First-principles data

Calculations on a surface Al atom (bonded to 3 N and F; 1.8 Å below the adsorbate-free surface's top heavy atom) beside intact adsorbed HF on AlN (0001) face with adsorbed fluorine (F/top-layer Al atomic ratio = 0.75) (coverage 1.00 per nm²) with r2SCAN ΔSCF on r2SCAN+rVV10 geometries (remark: its lab check passed, but had no case like this; the slab has an unscreened polarization field; partly dissociated, with a bond stretched by over 18%; a bond of the surface opens) yield a screening component of the substrate-referenced aluminum 2p3/2 binding-energy shift of 0.30 eV.